Crystal	Case	Theory	Remark	Result
B3 AlAs	Ge atom occupying an Al lattice site	DD-RSH-CAM	a lower state may be missing; a charge may not be stable; this method missed its lab check	(0/1−) thermodynamic transition level above the valence band edge 2.21 eV; (0/1−) thermodynamic transition level below the conduction band edge 0.03 eV
W (110), bare	reaction Mo(NtBu)2(NMe2)2 → Mo(NtBu)(NMe2)2* + NtBu* (Mo(NtBu)2(NMe2)2 = bis(tert-butylimido)bis(dimethylamido)molybdenum) at a full inhibitor layer of ethanol (bound by EtOH → C2H5O* + ½ H2; 6.7 per nm²), 1.48 nm² cell	optB88-vdW//r2SCAN+rVV10	not checked against measurements; a structure isn't fully relaxed; from a constrained structure, not a true saddle; its electronic state is in doubt; the inhibitors move aside, over an unknown barrier	energy of the transition state with respect to the separated reactants 6.58 eV; transition-state energy relative to the adsorbed state 7.65 eV; ΔE_TS, inhibited minus uninhibited surface, each at its best site 11.08 eV